r2SCAN meta-GGA gives Zn3Au4Ca2Ge (space group P-4m2, #115) a DOS at the Fermi level of 0.37 per eV per atom.
r2SCAN meta-GGA predicts that ZnCuZr4 (space group P4/mcc, #124) has a DOS at the Fermi level of 1.19 per eV per atom.